| Compound | Symmetry | Case | Functional | Remark | Result |
|---|---|---|---|---|---|
| alpha-quartz GeO2 | - | Al_Ge-Si_Ge, charge -1, C1 symmetry, local vibrational mode: the 10th highest of 11, in a phonon gap | r2SCAN | - | kinetic energy distribution (KED) fraction for the most strongly contributing of 3 O atoms located 1.64 Å from the defect Si 0.24; mode kinetic energy fraction on O at 1.64 Å from the defect Si atom (2nd highest value among 3 such neighbors) 0.23; fractional contribution to the kinetic energy of the mode from one oxygen atom located 1.59 Å from the defect silicon 0.13; fraction of the mode's kinetic energy localized on the defect's Si atom 0.13; normalised kinetic energy distribution (KED) weight of the Ge atom contributing more to the mode out of 2 nearby 0.03; fractional contribution to the mode's kinetic energy from the 3rd largest contributor of 3 oxygen atoms 1.64 Å from the defect's silicon 0.03 |
| AlN | - | N_i-N_i, charge -2, Cs symmetry, local vibrational mode: the 2nd highest of 2, an asymmetric N-N-Al stretch | r2SCAN | - | squared mass-weighted eigenvector weight on the defect's N having the longer N-N nearest-neighbor distance 0.49; fractional contribution to the kinetic energy of the mode from one nitrogen atom located 1.54 Å from the defect nitrogen 0.39; fractional contribution to the kinetic energy of the mode from one aluminum atom located 1.77 Å from the defect nitrogen 0.06; angle of the motion from the c axis (for the defect's N with the longer distance to its nearest N) 68 degrees |
| GaN | - | B_Ga-Mn_Ga, charge +2, Cs symmetry, local vibrational mode: the 8th highest of 8 found about its light atoms, in a phonon gap | r2SCAN | - | kinetic energy distribution (KED) fraction for the most strongly contributing of 3 N atoms located 1.53 Å from the defect B 0.29; fraction of the mode's kinetic energy localized on the defect's B atom 0.24; mode kinetic energy fraction on N at 1.53 Å from the defect B atom (2nd highest value among 3 such neighbors) 0.15; fractional contribution to the mode's kinetic energy from the 3rd largest contributor of 3 nitrogen atoms 1.53 Å from the defect's boron 0.14; polar angle θ of the displacement relative to c (defect B) 70 ° |
| hexagonal La2O3 | - | Ge_La-O_i, charge -1, C1 but nearly Cs symmetry, local vibrational mode: the 4th highest of 5, mostly of atoms other than the defect's O | r2SCAN | the structure may be metastable in r2SCAN; the structure changed as it relaxed | fractional contribution to the kinetic energy of the mode from one oxygen atom located 2.88 Å from the defect oxygen 0.66; fraction of the mode's kinetic energy on a Ge atom 1.74 Å from the defect's O atom 0.15; fractional contribution to the kinetic energy of the mode from one oxygen atom located 2.82 Å from the defect oxygen 0.07; fractional contribution to the kinetic energy of the mode from one oxygen atom located 2.81 Å from the defect oxygen 0.02 |
| GaAs | - | Li_Ga defect, charge -2, Td symmetry, local vibrational mode: the only one, 3-fold degenerate | r2SCAN | - | fraction of the mode's kinetic energy localized on the defect's Li atom 0.93 |
| 2H-WSe2 | P63/mmc | N_Se-V_Se, 2H polytype, at the measured lattice, charge -1, C1 symmetry, local vibrational mode: the 2nd highest of 4 | r2SCAN | the ground state's spin is unsure | fraction of the mode's kinetic energy localized on the defect's N atom 0.95; fraction of the mode's kinetic energy on a W atom 1.99 Å from the defect's N atom 0.03; polar angle θ of the displacement relative to c (defect N) 26 ° |
| 4H-SiC | P63mc | Be_Si defect, 4H polytype, charge -1, Cs symmetry, local vibrational mode: the 3rd highest of 3, mainly a stretch of C-Be, in a phonon gap | r2SCAN | - | fraction of the mode's kinetic energy on a C atom 1.83 Å from the defect's Be atom 0.56; fraction of the mode's kinetic energy localized on the defect's Be atom 0.20; polar angle θ of the displacement relative to c (defect Be) 61 ° |
| cubic Y2O3 | - | Si_Y-V_O, charge +2, C1 symmetry, local vibrational mode: the highest of 4 | r2SCAN | - | fraction of the mode's kinetic energy localized on the defect's Si atom 0.45; kinetic energy distribution (KED) fraction for the more strongly contributing of 2 O atoms located 1.68 Å from the defect Si 0.25; fractional contribution to the kinetic energy of the mode from one oxygen atom located 1.69 Å from the defect silicon 0.17; fractional contribution to the mode's kinetic energy from the smaller contributor of 2 oxygen atoms 1.68 Å from the defect's silicon 0.06; displacement angle θ relative to ⟨110⟩ (defect Si) 22 ° |
| ZnO | - | Al_Zn-Sn_Zn, charge +1, Cs symmetry, local vibrational mode: the 5th highest of 7, in a phonon gap | r2SCAN | the structure may be metastable in r2SCAN | fraction of the mode's kinetic energy localized on the defect's Al atom 0.20; kinetic energy distribution (KED) fraction for one oxygen atom in the vicinity of the defect 0.14; fractional contribution to the kinetic energy of the mode from one oxygen atom located 1.79 Å from the defect aluminum 0.12; fractional contribution to the kinetic energy of the mode from one oxygen atom located 1.76 Å from the defect aluminum 0.10; kinetic energy distribution (KED) fraction for the more strongly contributing of 2 O atoms located 1.78 Å from the defect Al 0.09; fractional contribution to the mode's kinetic energy from the smaller contributor of 2 oxygen atoms 1.78 Å from the defect's aluminum 0.08 |
| GaP | - | Mg_Ga-Si_Ga, charge 0, Cs symmetry, local vibrational mode: the 2nd highest of 4 found about its light atoms | r2SCAN | - | fraction of the mode's kinetic energy localized on the defect's Si atom 0.54; fraction of the mode's kinetic energy on a P atom 2.28 Å from the defect's Si atom 0.25; kinetic energy fraction of the mode localized on the larger contributor of the 2 P neighbors at 2.30 Å from the defect Si 0.08; mode KE fraction on one P at 2.30 Å from defect Si (lower of 2 values) 0.07; fraction of the mode's kinetic energy on a P atom 2.24 Å from the defect's Si atom 0.02; displacement angle θ relative to ⟨100⟩ (defect Si) 24 ° |
| C | Fd-3m | Mg on C's site next to interstitial H, charge -1, Cs symmetry, local vibrational mode: the 2nd highest of 4, mostly of atoms other than the defect's H and Mg | r2SCAN | may depend on the cell's size and k-points | kinetic energy fraction of the mode localized on the larger contributor of the 2 C neighbors at 1.78 Å from the defect Mg 0.23; mode KE fraction on one C at 1.78 Å from defect Mg (lower of 2 values) 0.23; normalised kinetic energy distribution (KED) weight of the C atom contributing more to the mode out of 2 nearby 0.13; squared amplitude of the normalized mass-weighted eigenvector on a nearby C atom (smaller value of 2 such atoms) 0.13 |
| Ge | - | Al_Ge-P_Ge, at the measured lattice, charge 0, C3v symmetry, local vibrational mode: the 2nd highest of 3, 2-fold degenerate | r2SCAN | - | fraction of the mode's kinetic energy localized on the defect's Al atom 0.73; mode KE fraction on one Ge at 2.45 Å from defect Al (max. of 3 values) 0.07; fraction of the mode's kinetic energy on a Ge atom 2.45 Å from the defect's Al atom (2nd largest fraction among 3 such atoms) 0.07; fraction of the mode's kinetic energy on a Ge atom 2.45 Å from the defect's Al atom (3rd largest fraction among 3 such atoms) 0.07; fraction of the mode's kinetic energy localized on the defect's P atom 0.04 |
| Si | - | Pt_Si-S_Si, charge -2, C1 symmetry, local vibrational mode: the 2nd highest of 2, mostly of atoms other than the defect's S | r2SCAN | less sure, as it changed much in a smaller cell | fraction of the mode's kinetic energy on a Si atom 2.11 Å from the defect's S atom 0.27; fraction of the mode's kinetic energy on a Si atom 2.10 Å from the defect's S atom 0.18; normalised kinetic energy distribution (KED) weight of the Si atom contributing more to the mode out of 2 nearby 0.15; fraction of the mode's kinetic energy localized on the defect's S atom 0.09; squared amplitude of the normalized mass-weighted eigenvector on a nearby Si atom (smaller value of 2 such atoms) 0.07 |
| zinc-blende InP | F-43m | P on In's site next to Se on P's site, charge +1, C3v symmetry, local vibrational mode: the 3rd highest of 5, mostly of atoms other than the defect's P, 2-fold degenerate, in a phonon gap | r2SCAN | - | mode kinetic energy fraction on the 4th-largest contributor of 4 nearby P atoms 0.03 |
| zircon (ZrSiO4) | - | V_Zr-H_i, charge -1, C1 symmetry, local vibrational mode: the 3rd highest of 3, in a phonon gap | r2SCAN | may lie within the host's longitudinal optical band | fractional contribution to the kinetic energy of the mode from one oxygen atom located 1.49 Å from the defect oxygen 0.38; kinetic energy distribution (KED) fraction for one silicon atom in the vicinity of the defect 0.28; fraction of the mode's kinetic energy localized on the defect's O atom 0.18 |